crystal & symmetry & case & theory & mean radial displacement of the defect's first coordination shell (positive outward) [Å] & largest displacement magnitude among host-lattice atoms [Å] \\
\hline
Au2RuZr & P4/mmm, tetragonal & neutral V_Zr center, 32-atom supercell & DFT (r2SCAN) & -0.045 & 0.080 \\
Al3Cu8Ru & P3m1, trigonal & neutral Ru_Cu center (site 1 of 8), 36-atom supercell & DFT (r2SCAN) & 0.017 & 0.227 \\
ZnCu14Au & Amm2, orthorhombic & neutral V_Cu center (site 1 of 7), 48-atom supercell & DFT (r2SCAN) & -0.023 & 0.042 \\
Mg2Y3CrS8 & R-3m & neutral Mg vacancy, 28-atom cell & DFT (r2SCAN) & 0.034 & 0.266 \\
La3CaSe4 & Pm-3m, cubic & neutral V_Ca center, 32-atom supercell & DFT (r2SCAN) & 0.103 & 0.103 \\
TaHfC2 & R-3m, rhombohedral & neutral V_C center, 28-atom supercell & DFT (r2SCAN) & 0.084 & 0.104 \\
Mg3NbCo8 & P3m1 & neutral Co vacancy (site 4 of 4), 36-atom cell & DFT (r2SCAN) & -0.018 & 0.099 \\
PdPt3LaB & P-31m, trigonal & neutral V_B center, 36-atom supercell & DFT (r2SCAN) & 0.008 & 0.114 \\
AlPdMg5 & P4/mmm, tetragonal & neutral Pd_Al center, 56-atom supercell & DFT (r2SCAN) & -0.074 & 0.142 \\
cubic Pd3Np & - & neutral V_Np center, 32-atom supercell & DFT (PBEsol) & -0.045 & 0.045 \\
ZnCd6S7 & I-4m2, tetragonal & neutral V_S center (site 1 of 4), 28-atom supercell & hybrid DFT (HSE06) & -0.235 & 0.804 \\
Hf2Ta2C3N & Pmmm & neutral Hf vacancy (next to 6 C), 32-atom cell & DFT (r2SCAN) & 0.017 & 0.072 \\
Y5Sb3 & P63/mcm, hexagonal & neutral V_Sb center, 32-atom supercell & DFT (r2SCAN) & -0.004 & 0.106 \\
TlPt5As & P4/mmm, tetragonal & neutral V_As center, 28-atom supercell & DFT (r2SCAN) & -0.105 & 0.109 \\
In7P2Sb5 & Cm, monoclinic & neutral In_Sb center (site 4 of 5), 42-atom supercell & DFT (r2SCAN) & -0.019 & 0.088 \\
Rh3NbTi2 & P4/mmm, tetragonal & neutral Rh_Ti center, 24-atom supercell & DFT (r2SCAN) & 0.051 & 0.164 \\
Sc4Au2AgGa & R-3m & neutral Ga-on-Ag antisite, 32-atom cell & DFT (r2SCAN) & -0.020 & 0.032 \\
RhNbP & Pnma, orthorhombic & neutral Nb_Rh center, 24-atom supercell & DFT (r2SCAN) & 0.085 & 0.143 \\
Al2RuTi & F-43m, cubic & neutral V_Al center (next to 4 Al and 4 Ti), 32-atom supercell & DFT (r2SCAN) & -0.129 & 0.199 \\
CsGeBrI2 & P1 & neutral Ge vacancy, 30-atom cell & DFT (PBEsol) & 0.098 & 0.324 \\
Hf4N5 & I4/m, tetragonal & neutral V_Hf center, 36-atom supercell & DFT (r2SCAN) & 0.145 & 0.298 \\
Ni3Pt4 & R3, rhombohedral & neutral V_Ni center, 28-atom supercell & DFT (r2SCAN) & -0.021 & 0.066 \\
La6SiP2S3 & C2/m & neutral P-on-S antisite (site 1 of 2), 36-atom cell & DFT (r2SCAN) & -0.026 & 0.029 \\
CuCo4Nb & F-43m, cubic & neutral Co_Cu center, 24-atom supercell & DFT (r2SCAN) & -0.008 & 0.015 \\
Rh7In & Fm-3m & neutral Rh vacancy (next to 2 In and 10 Rh), 32-atom cell & DFT (r2SCAN) & -0.013 & 0.149 \\
HgCu2Br3I & Cm, monoclinic & neutral V_Br center (site 1 of 2), 35-atom supercell & DFT (r2SCAN) & -0.633 & 2.510 \\
Zr2Ni2Sn & P42/mnm & neutral Sn vacancy, 40-atom cell & DFT (r2SCAN) & -0.023 & 0.079 \\
Al2In4N5As & Cm, monoclinic & neutral In_Al center (3-fold site), 36-atom supercell & DFT (r2SCAN) & 0.213 & 0.227 \\
TiZrHf2O8 & P-42m, tetragonal & neutral V_O center (3-fold site), 24-atom supercell & DFT (r2SCAN) & -0.011 & 0.128 \\
TiSn2PtSe8 & P1 & neutral Ti-on-Sn antisite (site 1 of 2), 24-atom cell & rVV10 & -0.119 & 0.215 \\
Zn2CdMgO4 & Cmmm, orthorhombic & neutral V_O center (next to 1 Cd, 1 Mg and 4 Zn), 32-atom supercell & hybrid DFT (HSE06) & -0.040 & 0.616 \\
Ni2SrSb2 & P4/nmm, tetragonal & neutral V_Ni center (4-fold site), 30-atom supercell & DFT (r2SCAN) & 0.065 & 0.116 \\